DFT results

With AM05, we obtain for the (110) surface of Cu4Zn5 (space group I4/mmm) (11.2 Å film) a work function of 3.91 eV.